DFT results

- 4H-silicon carbide, vanadium substitutional on silicon next to an interstitial hydrogen atom, 4H polytype, charge -2, spin 1, on the quasi-cubic site of Si, about Cs symmetry, nucleus: Si with 4 C at 1.84 to 1.96 Å and 1 H at 1.86 Å, 2.97 Å from the atom with the most spin: HSE06 (remark: the isotropic part lacks core polarization) principal ²⁹Si hyperfine value (smallest in size) -13.1 MHz, principal ²⁹Si hyperfine value (middle in size) -13.4 MHz, principal ²⁹Si hyperfine value (largest in size) -15.3 MHz